Simulation summary

At the B3LYP-D4/C-PCM level, the first intermediate in the aqueous cleavage of the Si-Si bond of SiH-Si at a corner of a ten-atom cage cut from silicon and capped with H, as on a (111) face (a cluster model of silicon) by OH⁻ with N(CH3)4⁺ (3 further explicit waters, etchant at 1 mol/L, its parts already together, associative path; at this point: adduct) shows a d(Si–Si) for the bond to the leaving group of 2.336 Å, a silicon–oxygen distance in the new bond of 1.789 Å and an entering group–reaction centre–leaving group bond angle of 97 deg.
At the r2SCAN level, an O atom (bonded to 3 In; to 4 In without the defect; 2.29 Å from the defect) at an O vacancy (charge +2; the missing O was bonded to 4 In; nearest metals In at 2.4 Å, In at 2.4 Å, In at 2.6 Å, In at 2.7 Å and In at 3.6 Å) in indium zinc oxide (amorphous, 5 In per 1 Zn) (remark: such values missed their lab check; a learned potential made the glass) shows a ¹⁷O quadrupole coupling constant (C_Q) of 5.89 MHz and an electric field gradient asymmetry parameter of 0.56.
At the r2SCAN level, a Ga atom (bonded to 4 O; 3.37 Å from the defect) at interstitial H (charge -1; as H on metal; nearest metals Ga at 1.5 Å, Ga at 2.5 Å, Ga at 2.8 Å, Ga at 2.9 Å and Ga at 2.9 Å) in gallium zinc oxide (amorphous, 5 Ga per 1 Zn) (remark: not checked against measurements; a learned potential made the glass; usually not the lowest form at this charge; includes a lasting rearrangement of the glass; without the cell's charged background, about 0.2 eV higher per unit of positive charge; with the core hole its sign may differ) shows an initial-state Ga 1s core-level shift (CLS) from the mean Ga binding energy in the defect-free film of 0.09 eV and a Ga 1s binding energy shift in the initial-state approximation, relative to the same atom without the defect of 0.06 eV.
According to ωB97X-D3(BJ), the transition state for the gas-phase ligand-exchange reaction RuH₂(O)F₂ + SiH₄ → RuH₃(O)F + SiH₃F (on the singlet surface) has a forming Si–F bond length of 2.09 Å and a Mayer's bond order for the nascent silicon-fluorine bond of 0.32.
At the HSE06 level, an N vacancy plus O close to the interface between Si₃N₄ and a polar face of GaN (Si₃N₄/GaN interface #1 (Ga-polar, (0001)), 1.5 Å on the amorphous Si₃N₄ side) (remark: one site in one model; a metastable level; the defect moves or rebonds away from this site; this method missed its lab check) shows a trap energy ET − EV for the +1/0 transition, with respect to the GaN valence band of 3.17 eV.
At the r²SCAN+rVV10//rev-vdW-DF2 level, the decomposition of SiHCl₃* to SiCl₃* + H* over silicon-terminated NbSi₂(101̄2) with preadsorbed iodine (5.2 atoms/nm²) (A = 1.53 nm²) (remark: the same calculation in rev-vdW-DF2 missed its lab check on clean surfaces' barriers) shows a TS energy vs. gas-phase reactant of 0.46 eV.
According to DD-RSH-CAM, a Gd_{Al} center in Al₂MgO₄ spinel (remark: a charge may not be stable; a further charge may be stable) has a lowest stable charge state of -2 e.
According to HSE06, Y on Al's site next to Zn on Al's site in alpha-Al2O3 in R-3c (charge +1, spin 1, about C1 symmetry, nucleus: O with 4 Al at 1.86 to 2.00 Å, 4.7 Å from the atom with the most spin) has a ¹⁷O principal hyperfine coupling constant (smallest in magnitude) of 0.64 MHz, an intermediate-magnitude principal value of the ¹⁷O hyperfine tensor of 0.67 MHz, a largest-magnitude principal value of the ¹⁷O hyperfine tensor of -17.6 MHz and a core-polarisation term of the isotropic ¹⁷O HFCC of 4.94 MHz.
According to RPBE//r²SCAN+rVV10, the removal of one surface atom as Ag(g) on initially clean Ag(111) after adsorption of 27.8 H atoms per nm² (cell area 0.86 nm²) (remark: not checked against measurements; a rebuilt layer, which a real surface needn't reach; an upper bound) has a minimum removal energy over the sites sampled, any ligands coming from the surface of 2.33 eV.
At the PBEsol level, the band of the O-H stretch of hydrogen-bonded OH bonded to Hf (one mode per cell) at the reacting site after the step O-Hf(C5H5)2Cl* + H2O → O-Hf(C5H5)2(OH)* + HCl (earlier: HfCp2Cl2 binds at O-H and loses Cl as HCl) on hydroxylated (101) face of α-cristobalite SiO₂ with 4.9 OH nm⁻² present as single silanols (simulation cell of 1.6 nm²) (remark: not checked against measurements; another conformer than in r2SCAN+rVV10; the product may have lower forms; rough, from few k-points) shows an in-plane infrared intensity Ix + Iy per cell of 360 km/mol.
At the r²SCAN on HSE06 geometries level, a Co_{Ti} center in rutile TiO₂ (charge -2, spin 3/2, about D2h symmetry, nucleus: O with 2 Ti at 1.87 to 1.88 Å and 1 Co at 2.05 Å, 2.05 Å from the atom with the most spin, mean of 2 alike) shows a ¹⁷O quadrupolar coupling constant CQ of -1.82 MHz and a local spin population from Voronoi analysis of 0.034 electrons.
At the r2SCAN level, Cu migration by the interstitial mechanism in zinc-blende GaSb in F-43m (path: the lowest for long-range travel, charge +1) (remark: a rival form or path lies close; not checked against measurements) shows a migration barrier at a hydrostatic volumetric strain of -1.5% of 0.204 eV, a migration barrier at a hydrostatic volumetric strain of +1.5% of 0.245 eV, an activation energy for migration in the most favorable orientation, (001) biaxial strain of -2% of 0.176 eV, an activation energy for migration in the most favorable orientation, (001) biaxial strain of +2% of 0.235 eV, a migration energy at -1% strain under uniaxial stress along [110], most favorable orientation of 0.219 eV and a migration energy at +1% strain under uniaxial stress along [110], most favorable orientation of 0.236 eV.
At the r2SCAN level, an In atom (bonded to 5 O; to 4 O without the defect; 2.84 Å from the defect) at interstitial H (charge -1; as a hydroxyl; nearest metals In at 2.7 Å, In at 2.8 Å, In at 2.9 Å, In at 3.2 Å and In at 3.7 Å) in non-crystalline In₂O₃ (remark: such values missed their lab check, which had only other elements; a learned potential made the glass; metals trap two of the electrons, and in HSE06 such forms are almost never as stable as charge +1) shows an indium-115 quadrupolar coupling C_Q of 101 MHz and an electric field gradient asymmetry parameter of 0.86.
At the r²SCAN+rVV10 level, the etch step F2(g) → 2 F (together on the site's own Sn), with the surface's Si-Sn parted, and Si-F formed, and Sn-F parted (the first reaction of F2 near the Sn-Si dimer bond of (*Si)2(*SiF)SnF; Sn in place of the reacting Si atom) on silicon (100) surface in the 2×1 reconstruction with one fluorine atom at each end of every dimer (in-plane cell area of 1.18 nm²) (remark: its k-points omit Γ, so the gap may be too wide) shows a highest occupied level of the slab relative to the vacuum level before reaction of -6.86 eV and a vacuum-aligned LUMO level of the starting slab of -5.47 eV.
At the r2SCAN level, an O atom (bonded to 1 In and 2 Ga; 3.32 Å from the defect) at an O vacancy (charge 0; the missing O was bonded to 3 In and 1 Ga; nearest metals Ga at 1.8 Å, In at 2.0 Å, In at 2.0 Å, In at 2.8 Å and In at 3.6 Å) in indium gallium oxide (amorphous, 1 In per 2 Ga) (remark: such values missed their lab check; a learned potential made the glass) shows a ¹⁷O quadrupole coupling constant (C_Q) of 4.12 MHz and an electric field gradient asymmetry parameter of 0.33.
According to r²SCAN+rVV10//rev-vdW-DF2, SiH₂Cl₂* dissociating to SiH₂Cl* and Cl* on δ-Ni₂Si(100) (b < a < c), Ni-terminated and precovered with 22.9 Ni/nm² (A = 1.05 nm²) (remark: the same calculation in rev-vdW-DF2 missed its lab check on clean surfaces' barriers; may include the slab's own magnetism; an adsorbed state may be short-lived; it may split as it lands; the path may rise further; only an estimate, as no saddle converged; further bonds break past the saddle) has an ETS − EIS, with the adsorbed reactant as initial state of 0.04 eV.
At the r2SCAN level, a single He atom inserted into amorphous Ta₂N (in one cell, at the most stable site, with nearby atoms Ta 2.20, N 2.23, N 2.40, N 2.49, Ta 2.78 Å away, without zero-point energy) (remark: not checked against measurements; a learned potential made the glass) shows a dissolution energy at the most stable site per atom, from He gas of 1.24 eV.
According to PBEsol on HSE06 geometries, a Be_{Si} center in beta-SiC (3C polytype, charge 0, spin 1, about C2v symmetry, nucleus: C with 4 Si at 1.89 to 1.90 Å, 3.0 Å from the atom with the most spin, mean of 4 alike) has a carbon-13 contact hyperfine coupling of 3.35 MHz, a b(¹³C) (where A∥ = a + 2b) of 2.44 MHz and a local spin population from Voronoi analysis of 0.045 electrons.
According to harmonic transition-state theory on r²SCAN+rVV10//rev-vdW-DF2, the reaction HfH(cyclo[CCHCHCHCH])Cp(NH)Cl* → HfHCp(NH)Cl* + cyclo[CCHCHCHCH]* on Hf/N-terminated HfN(100) (remark: the same calculation in rev-vdW-DF2 missed its lab check on barriers; the saddle has no imaginary mode on a rigid slab) has a log10 of the forward rate constant in s⁻¹ at 200 °C of -6.1, a log10 of the forward rate constant in s⁻¹ at 300 °C of -2.8, a log10 of the forward rate constant in s⁻¹ at 400 °C of -0.5 and a log10 of the reverse rate constant in s⁻¹ at 300 °C, per site at unit coverages of 1.4.
At the rev-vdW-DF2 level, an ordered monolayer of the sulfonic acid C8H18O3S (R-SO3H → RSO3* + ½ H2, R = octyl) on bare Al(111) (remark: this kind of calculation missed its lab check) shows a SAM packing density with the lowest energy per adsorbate (3.63 vs 4.15 vs 4.84) of 4.15 molecules/nm².
According to PBEsol, interphase-boundary diffusion of H along coincidence-matched Ir(111)/Al-terminated α-Al₂O₃(0001) (lattices matched 3:1 by surface cells, in-plane rotation 30°, Al₂O₃ lattice strained to fit by -1.1% and -1.1%) (remark: the same calculation in r2SCAN missed its lab check; an idealized interface; the cell's two interfaces act on each other across the thin layer) has a substitutional H energy relative to the most stable H site there of 0.82 eV and an interstitial H energy relative to the most stable H site there of 0.00 eV.
According to ωB97M-V//ωB97X-D3(BJ), the pre-reaction complex of the gas-phase protolysis PtF₅I + HI → PtF₄I₂ + HF (multiplicity = 3) (remark: not checked against measurements; strong spin-orbit coupling is left out) has a H_rel (298 K, separated reactants as zero) of -70.4 kJ mol⁻¹.
At the LAK ΔSCF on r²SCAN geometries level, a hydroxyl's O at interstitial H (charge +1) in amorphous oxide with a metal composition of In:Ga:Zn = 1:3:2 (remark: a learned potential made the glass; without the cell's charged background, about 0.2 eV higher per unit of positive charge; some sites include a lasting rearrangement of the glass) shows an avg. ΔBE(O 1s) (35 sites, vs. mean O BE of the defect-free film) of 1.56 eV, a ΔBE(O 1s) relative to the O mean in the defect-free film (min of 35 sites) of 0.65 eV, a highest O 1s core-level shift among 35 sites, relative to the mean O 1s binding energy of the defect-free film of 2.43 eV, an O 1s XPS binding-energy shift from the element's average in the defect-free film (mean over the 3 sites 2-fold coordinated by Ga) of 1.97 eV, a ΔEB(O 1s) averaged over the 5 sites with a first coordination shell of 1 Ga and 1 Zn, measured from the mean O value in the film without defects of 1.51 eV and a ΔEB(O 1s) averaged over the 3 sites with a first coordination shell of 1 Ga and 2 Zn, measured from the mean O value in the film without defects of 1.91 eV.
According to r²SCAN molecular dynamics, the recoil ejection of Ge from the surface of initially bare Ge(100), with buckled dimers (p(2×2)), then modified (added O: 3.1 per nm²) (kick along the outward normal to the Ge atom, which has 1 Ge-Ge and 3 Ge-O bonds to the surface and is outermost, 1.28 nm² cell at 0 K, one trajectory after a recoil of 4.322 eV, the departing fragment being the kicked atoms with any ligands that hung on them, less any that have broken away) (remark: may be off, as the trajectory didn't conserve energy well) has a rise of the departing fragment at a time of 235.39 fs of 3.52 Å.